Calculated properties

[r2SCAN] Mn-for-Mo substitution at the coincidence interface of Si-terminated 3C-SiC(111) on tetragonal MoSi2(110), most stable site, one solute atom per 0.71 nm², matched at 4:9 surface cells, rotated by 0.1°, SiC strained by -2% and -2.3% (remark: an idealized interface, with no sites tried inside the SiC): nearest Si neighbour distance from the Mn solute = 2.37 angstrom, nearest Mo neighbour distance from the Mn solute = 3.02 angstrom, Bader charge of the manganese solute = -0.04 e, μ_Hirshfeld(Mn solute) = 0.00 μB, atomic volume of the Mn solute (Voronoi) = 12.4 Å^3